First-principles data

Compound & System & Theory & Remark & Bader charge on Ta at the site of attack [e] & Bader effective charge of the departing N atom [e] & AIM charge on the nitrogen atom from the reactant molecule [e] & Partial charge (Bader) on the transferred H [e] \\
\hline
Ta$_{3}$N$_{5}$ in non-crystalline form & reaction Ta-N + NH3 → Ta-NH2 + H-N of one molecule with one Ta-N bond, FS of the reaction at a single 1.97 Å bond chosen for low E$_{TS}$, 5 N around the attacked Ta and 3 Ta around the leaving N, its other bonds at 100° and 135° to this one & r²SCAN+rVV10 & a learned potential made the glass; other bonds change too; the attacked bond doesn't fully break & 2.63 & -1.51 & -1.33 & 0.45 \\